Computed values

| Crystal | Symmetry | Case | Theory | Remark | Result |
|---|---|---|---|---|---|
| bare RuAl(110) surface | - | surface Al atom (bonded to 6 Ru and 3 Al, and to C and Ru of the adsorbate; level with the adsorbate-free surface's top heavy atom) beside intact adsorbed tricarbonyl(1,3-cyclohexadiene)ruthenium, adsorbed at an areal density of 1.00/nm² | r²SCAN ΔSCF on r²SCAN+rVV10 geometries | its lab check passed, but had no case like this; its calibration, in a metal, may not carry over | Al 2p3/2 BE (vs. E_F, one-point calibration to experiment) 72.05 eV |
| the transition state of the gas-phase ligand exchange NbCl5 + Al(C2H5)3 → Nb(C2H5)Cl4 + Al(C2H5)2Cl | - | singlet path, step 2 of 2 | ωB97X-D3(BJ) | - | magnitude of the imaginary vibrational frequency 52 cm⁻¹; total Hirshfeld charge of the reactant 1 fragment -0.09 e |
| polar o-ZrO2 co-doped on the cation sublattice with Al (3.12%) and Ta (3.12%) | - | fully relaxed, single Zr30AlTaO64 SQS | LDA | not checked against measurements | unit-cell dimension a 5.209 Å; b-axis lattice constant 4.998 Å; c-axis lattice parameter 5.018 Å |
| gaseous AsHI | - | name: hydridoiodoarsenic | PBE0-D3(BJ)//ωB97X-D3(BJ) | not checked against measurements; probably a little low, as the bonds to iodine come out too short | vertical electron affinity 1.52 eV; vertical detachment energy of the anion 1.66 eV |
| amorphous phase of InGaZnO4 (3 K/ps quench) | - | O atom (neighbours In at 2.08 Å (which has 5 O), In at 2.12 Å (5 O), In at 2.17 Å (6 O); 2.54 Å from the defect) at an O vacancy holding two H (charge 0; as two H on metals; the missing O was bonded to 1 In, 1 Ga and 2 Zn; nearest metals Ga at 1.9 Å, Zn at 2.2 Å, In at 2.4 Å, Zn at 2.5 Å and Ga at 3.5 Å) | HSE06 ΔSCF on r²SCAN geometries | not checked against measurements; a learned potential made the glass | O 1s BE shift vs. mean O BE of the defect-free film -0.33 eV |
| the reaction CH3N(CH2)NH2* + O* → CH3N(CH)NH2* + OH* on Ru(0001) | - | - | r²SCAN+rVV10//rev-vdW-DF2 | not checked against measurements | surface reaction energy ΔE, each adsorbate in its own cell 0.62 eV |
| amorphous Al2O3 with 7.2 OH/nm² | - | reaction OH* + APTES → C9H22NO3Si* + H2O (APTES = (3-aminopropyl)triethoxysilane), surface cell area 1.11 nm², p = 10 Pa | transition-state theory on HSE06-D3(BJ)//r²SCAN+rVV10 | r2SCAN+rVV10 missed its lab check on sticking probabilities; a lower path may exist; crowded by its periodic images; one patch of a glass that a learned potential made; the slab has a lower form; with estimated vibrations | log10 of the net rate per site in s⁻¹ at 150 °C, for this reaction in the absence of competing ones -6.1; log10 of the net rate per site in s⁻¹ at 250 °C, for this reaction in the absence of competing ones -2.6; log10 of the net rate per site in s⁻¹ at 350 °C, for this reaction in the absence of competing ones -0.4; log10 of the net rate per site in s⁻¹ at 450 °C, for this reaction in the absence of competing ones -0.4 |
| In-Ga-Zn oxide (amorphous, 1:4:1 metal atomic ratio) | - | Ga atom (bonded to 5 O; to 6 O without the defect; 3.89 Å from the defect) at interstitial H (charge -1; as a hydroxyl; nearest metals Ga at 2.4 Å, Ga at 2.4 Å, Ga at 2.5 Å, In at 2.7 Å and In at 2.9 Å) | r²SCAN | such values missed their lab check; a learned potential made the glass; metals trap two of the electrons, and in HSE06 such forms are almost never as stable as charge +1; includes a lasting rearrangement of the glass | ⁷¹Ga quadrupole coupling C_Q (eQV_zz/h) -23.2 MHz; asymmetry parameter η of the electric field gradient tensor 0.81 |
| Ir(CH2CHCCH2) adsorbed on Ir(111) | - | - | rev-vdW-DF2 | - | q_Bader(ads) -0.07 e; ΔΦ_ads at an area of 1.03 nm² per adsorbate -0.94 eV; top harmonic vibrational frequency of the adsorbed species 3085 cm⁻¹ |
| L10 TiAl(111) under a thin melt-quenched Al2O3 layer | - | 49×10¹⁸ atoms/m² layer, arithmetic mean of 2 samples, lateral supercell area 111 Å² | r²SCAN + Boltzmann transport | this method missed its lab check on pure metals; a learned potential made the layer | fraction of drift momentum lost in surface scattering, 1 - p (0 if specular) 0.899; excess resistivity × film thickness per surface, thick-film limit, mean over current directions 16.40 μΩ cm nm; (ρ − ρ_bulk)·d per surface of a thick film, current parallel to [1-10] 11.63 μΩ cm nm; (ρ − ρ_bulk)·d per surface of a thick film, current parallel to [11-2] 21.17 μΩ cm nm |
| isolated neutral Pd–Ta diatomic system | - | lowest-energy electronic solution found | scalar-relativistic r²SCAN | - | HOMO level at 0.9 Å separation -4.18 eV; HOMO level at 1 Å separation -4.44 eV; HOMO level at 1.1 Å separation -4.31 eV; HOMO level at 1.2 Å separation -4.01 eV; HOMO level at 1.3 Å separation -3.65 eV; HOMO level at 1.4 Å separation -3.69 eV |
| Ru-for-W substitution in amorphous W50Si20N30 | - | mean of the per-site values | RPBE on r²SCAN geometries | not checked against measurements; a learned potential made the glass | substitutional formation energy referenced to bulk Ru and bulk W 0.28 eV |
| the gas-phase reaction AlH2I → AlH2 + I | - | - | optB88-vdW//PBE0-D3(BJ) | not checked against measurements | ΔH_rxn at 298 K 333.7 kJ/mol |
| alpha-GeTe | R3m | interstitial B | r²SCAN+rVV10 | the spin is unsure; a lower state may be missing; this charge state isn't settled | on-site magnetic moment of B in the 0 charge state, integrated over the PAW sphere 0.10 Bohr magnetons; on-site magnetic moment of B in the -2 charge state, integrated over the PAW sphere 0.10 Bohr magnetons |
| amorphous Si3N4 with 4.3 NH2 and 4.3 NH per nm² | - | reaction N-H* + SiMe2(nBu)(NMe2) → N-SiMe2(nBu)* + HNMe2 (SiMe2(nBu)(NMe2) = butyl(dimethylamino)dimethylsilane), 2.33 nm² cell | ωB97M-V//r²SCAN+rVV10 | not checked against measurements; its edge-sharing tetrahedra may be unusually reactive; one patch of a glass that a learned potential made; the slab has a lower form | energy of the adsorbed products relative to the separated reactants -1.13 eV; ΔE_rxn (separated reactants → separated products) -0.67 eV; energy of desorption of the volatile product 0.46 eV |
| bare Mo(110) | - | P atom (bonded to 3 H, and to Mo of the surface) of intact adsorbed PH3, coverage 0.89 per nm² | RPBE ΔSCF on r²SCAN+rVV10 geometries | not checked against measurements; at best metastable, as a reacted form is lower | P 2p3/2 BE shift from P with 3 bonded H neighbors in PH3 vapor (WF of the adsorbate-free surface added) -3.01 eV |
| hydroxylated monoclinic HfO2(-111), with 2.3 terminal OH and 2.3 bridging OH per nm² | - | Al atom (bonded to 2 C and Cl, and to O of the surface) of intact adsorbed AlMe2Cl, coverage 0.76 per nm² | r²SCAN ΔSCF on r²SCAN+rVV10 geometries | its lab check passed, but had no case like this; its calibration, in a metal, may not carry over | Al 2p3/2 XPS peak position on a binding-energy scale zeroed at the adsorbate-free surface's vacuum level and calibrated with one measured line 78.14 eV |
| reaction of Ge(OH)3-OH with HCl in water that breaks the Ge-O bond | - | 3 extra explicit H2O, [preassociated etchant] = 1 M, associative mechanism | ωB97M-V/SMD//B3LYP-D4 | this method missed its lab check; the change with temperature is unreliable | ΔG‡ at 80 °C (maximum rise in G from the reactants or any prior minimum) 35.6 kJ/mol; common logarithm of the transition-state theory (TST) rate per bond per second with 1 molar pre-associated etchant at 80 °C 7.6 |
| the reaction Rh(CH2CHCH2)3* + O* → Rh(CH2CHCH2)2* + CH2CHCH2O* on Rh(111) precovered with 5.7 CO per nm² | - | 1.57 nm² cell | rev-vdW-DF2 | this method missed its lab check on clean surfaces' barriers; the barrier may be too low, as DFT didn't follow the whole path; DFT didn't follow the whole path | E_act vs. separately adsorbed reactants 1.55 eV; reverse activation barrier from the separately adsorbed products 2.99 eV |
| In-Ga-Zn oxide (amorphous, 2:1:3 metal atomic ratio) | - | O atom (bonded to 3 In; to 4 In without the defect; 2.39 Å from the defect) at an O vacancy (charge +2; the missing O was bonded to 2 In, 1 Ga and 1 Zn; nearest metals In at 2.4 Å, In at 2.5 Å, Zn at 2.6 Å, Ga at 2.8 Å and Zn at 2.9 Å) | r²SCAN | not checked against measurements; a learned potential made the glass; without the cell's charged background, about 0.2 eV higher per unit of positive charge; with the core hole its sign may differ | initial-state oxygen 1s core-electron binding energy minus its mean value in the film without defects -0.18 eV; initial-state oxygen 1s core-electron binding energy minus that of the same atom without the defect 0.30 eV |
| wurtzite Al0.75Sc0.25N with 8.33% B on the cation sublattice | - | (0001) film, ε_xx = ε_yy = -1%, single SQS cell (Al32Sc12B4N48) | r²SCAN | not checked against measurements | static k value perpendicular to the c-axis at fixed strain 9.69; static dielectric constant along c at fixed strain 11.72 |
| In-Ga-Zn oxide (amorphous, 5:1:3 metal atomic ratio) | - | O atom (neighbours In at 2.10 Å (which has 4 O), In at 2.10 Å (5 O), Zn at 2.12 Å (4 O), In at 2.18 Å (5 O); 2.77 Å from the defect) at an O vacancy (charge +1; the missing O was bonded to 4 In; nearest metals In at 1.9 Å, In at 2.1 Å, In at 2.1 Å, In at 2.5 Å and Zn at 3.2 Å) | r²SCAN | not checked against measurements; a learned potential made the glass; the structure isn't a minimum in HSE06; it may ionize in a larger cell; this form is never the stable one in HSE06 | A_iso(¹⁷O) -62.1 MHz; principal ¹⁷O HFCC (smallest in magnitude) -52.6 MHz; intermediate-magnitude principal value of the ¹⁷O hyperfine tensor -53.2 MHz; ¹⁷O hyperfine coupling A_zz (largest-magnitude principal value) -80.7 MHz |
| the reaction Cu(hfac)(vtms)(g) + 3 Al(C2H5)3(g) → CuAl2(s) + Al(C2H5)2(hfac)(g) + vtms(g) + 7 C2H4(g) + 7/2 H2(g) | - | hfac: hexafluoroacetylacetonate, vtms: vinyltrimethylsilane, SiC5H12 | r²SCAN+rVV10//rev-vdW-DF2 | this method missed its lab check, putting depositions too far uphill | reaction energy from total electronic energies 4.37 eV; reaction Gibbs energy at 200 °C with all gaseous species at partial pressures of 1 bar -1.82 eV; reaction Gibbs energy at 300 °C with all gaseous species at partial pressures of 1 bar -2.90 eV; reaction Gibbs energy at 400 °C with all gaseous species at partial pressures of 1 bar -3.98 eV |
| gas-phase dissociative electron attachment e⁻ + Ge(vinyl) → Ge⁻ + C2H3 | - | - | r²SCAN-D4//ωB97X-D3(BJ) | not checked against measurements | minimum energy thermochemically required for the reaction at 0 K 1.50 eV |
| dissociative electron attachment to gas-phase MoCl2Br yielding Cl⁻ and MoClBr | - | - | PBE0-D3(BJ)//ωB97X-D3(BJ) | not checked against measurements | minimum energy thermochemically required for the reaction at 0 K 0.41 eV |
| gas-phase fragmentation of Cr(OH) into atomic chromium and OH | - | - | r²SCAN-D4//ωB97X-D3(BJ) | not checked against measurements | dissociation energy at 0 K 3.61 eV |
| amorphous GeS2 | - | reaction S-S + HF → S-F + H-S of one molecule with one S-S bond, at one 2.05 Å bond picked as typical, with the attacked S bonded to 1 S and 1 Ge, and the leaving S to 2 S at an angle of 107° to the bond | r²SCAN on r²SCAN+rVV10 geometries | the same calculation in r2SCAN+rVV10 missed its lab check on reaction energies; a learned potential made the glass | reaction energy ΔE referenced to the isolated molecule and the bare glass, negative if favorable 1.45 eV |
| bare WC(0001), ending in W | - | recoil ejection of C from the surface, momentum imparted along the outward normal to C lying 1.35 Å below the uppermost atom and held to the surface by 6 C-W bonds, 0.88 nm² surface cell at 0 K | r²SCAN molecular dynamics | not checked against measurements; r2SCAN probably overstates the slab's magnetism | outward kinetic energy of escaped carbon (estimated, 12.58 eV recoil) 0.45 eV; outward kinetic energy of escaped carbon (estimated, 14.97 eV recoil) 3.22 eV |
| the gas-phase dissociative ionization e⁻ + SbH2Br → SbH2⁺ + Br + 2 e⁻ | - | - | ωB97M-V//ωB97X-D3(BJ) | not checked against measurements | minimum energy thermochemically required for the reaction at 0 K 11.23 eV |
| Au | Fm-3m | Os substituting for Au at the (111) coherent twin boundary | r²SCAN | - | magnetic moment of the osmium atom on the lattice site closest to the fault 0.86 Bohr magnetons; μ(Os) far from the fault 1.06 Bohr magnetons |
| F_i at the Σ5 (210)[001] STGB of CsCl-type NiAl | - | solute coverage of one atom per 0.73 nm² | PBEsol | not checked against measurements | Rice-Wang change in work of separation per solute atom, solute at its most stable site on either fracture surface (negative if embrittling) -2.73 eV |
| Langmuir–Hinshelwood step Al(CH3CH(CH2)CH3)2* + TaF5* → Al(CH3CH(CH2)CH3)2F* + TaF4* on the Al-terminated Al3Ta(110) slab | - | - | r²SCAN+rVV10//rev-vdW-DF2 | the same calculation in rev-vdW-DF2 missed its lab check; the top lies below the separated reactants or products | E_act vs. separately adsorbed reactants -0.05 eV |